According to LDA, trigonal ordered Sc0.5Ga0.5N (P-3m1, no. 164) (keeping the ScAlN2 lattice) has a theoretical energy band gap of 0.32 eV.
According to PBE+D3(BJ), rhombohedral AuAlPCl (R3m, no. 160) has a theoretical density of 6.255 g/cm3, a mean NN distance of 2.505 Å, a length of lattice vector a of 3.670 Å, a lattice parameter c of 19.83 Å and an average Cl-site bond length (3 nearest neighbors) of 2.668 Å.
According to GGA-PBE, δ-titanium(II) hydride (biaxial ε_∥ = -0.75%, (110) plane) has a lowest optical-branch frequency at the BZ center (negative for an imaginary mode) of 1060 cm^-1.
At the PET-OMat-S (machine-learned potential) level, orthorhombic GeSiCSn (Pmm2, no. 25) shows a volume of 18.8 Å^3/atom.
At the GGA-PBEsol level, ZrC (P63mc) (-2% biaxial strain in the (0001) plane) shows a direction-averaged hole mass m_h (harmonic mean) of 1.008 m_0, an E_strain of 6.336 meV per atom and a mean biaxial stress (tension positive) of -3.298 GPa.
At the LDA level, tetragonal CrTaC2 (P4/mmm, no. 123) shows a theoretical energy band gap of 0.00 eV.
According to PW91, 1T-MoTe2 (P-3m1) (at 1 GPa) (remark: doubtful: it includes the strain energy of another functional's geometry) has a ΔH relative to the trigonal prismatic 2H polytype of 165.4 meV per atom.
Experiment gives Ta2C (hexagonal) a band gap of 0 eV (metallic, no gap). According to GGA-PBEsol, cubic ditantalum carbide (Fd-3m, no. 227) has a theoretical energy band gap of 0.00 eV.
According to GGA-PBEsol, NiAs-type MoN (P63/mmc) (-0.5% biaxial strain in the (0001) plane) has a N(E) within ~0.2 eV of E_F of 0.456 states/eV per atom, an average electron speed at the Fermi level of 7.105 10⁵ m/s, an E_strain of 1.103 meV per atom and a mean biaxial stress (tension positive) of -3.471 GPa.
According to LDA, trigonal W2Mo2SSe7 (P3m1, no. 156) (biaxial ε_∥ = -1.6%, (0001) plane) has a theoretical energy band gap of 0.55 eV.
According to LDA, orthorhombic NbMo (Cmm2, no. 35) has a theoretical energy band gap of 0.00 eV.
According to GGA-PBE, rhombohedral ScCo8Ni3Ga4 (R-3m, no. 166) has a net spin moment of 0.52 μB/atom.
At the PW91 level, WTi3O8 (P2/m) (+2.25% shear strain between [010] and [001]) (remark: doubtful) shows a N(E) within ~0.4 eV of E_F of 0.404 states/eV per atom.
According to GGA-PBE, orthorhombic BaSrCu2O4 (Amm2, no. 38) (under uniaxial strain of -1.6% in the [100] direction) has a N(E) within ~0.2 eV of E_F of 0.182 states/eV per atom, an E_strain of 2.181 meV per atom and a uniaxial normal stress (compression negative) of -2.261 GPa.
According to PET-MAD-S 1.6 (machine-learned potential), trigonal InVC2 (P3m1, no. 156) (under uniaxial strain of -1% in the [0001] direction) has an E_strain of 0.774 meV per atom and a uniaxial normal stress (compression negative) of -1.706 GPa.
At the PET-OMat-S (machine-learned potential) level, a two-dimensional crystal of WMoSe3Te (uniaxial Δa/a_0 = +1.5% at fixed transverse dimensions, with a the shortest lattice vector) shows an E_strain of 2.232 meV per atom and a uniaxial stress (tension positive) of 1.419 N/m.
According to HSE06@PBE, monoclinic GeSi11 (Cm, no. 8) ((001)-plane biaxial strain: +3.6%, cell clamped out of plane) has a theoretical energy band gap of 0.94 eV.
At the r²SCAN level, rhombohedral Sc2YAlO6 (R3, no. 146) shows a m_e* of 3.76 m_0.
At the GGA-PBE level, rhombohedral ordered Ta1.5Nb1.5Sn (R32, no. 155) shows a volume of 18.9 Å^3/atom.
According to GGA-PBEsol, cubic dilithium oxide (Pn-3m, no. 224) has a direction-averaged hole mass m_h (harmonic mean) of 2.101 m_0.
At the GGA-PBEsol level, monoclinic W2MoSi6 (C2/m, no. 12) (biaxial ε_∥ = +0.75%, (001) plane) shows a maximum distance from Mo to its first-shell neighbors of 2.639 Å and a relative change in the (001) interplanar spacing of -0.349 %.
At the PBE+D3(BJ) level, beta-cristobalite silicon(IV) oxide (Fd-3m, no. 227) (under uniaxial strain of +1.2% in the [001] direction) (remark: doubtful) shows a direction-averaged hole mass m_h (harmonic mean) of 1.326 m_0.
At the r²SCAN level, tetragonal NbSi2C3 (I-4m2, no. 119) (under uniaxial strain of -1% in the [001] direction) shows an average Poisson strain of 0.336 %.
At the GGA-PBEsol level, InAl5As6 (Pmm2) shows a bulk modulus of 69 GPa.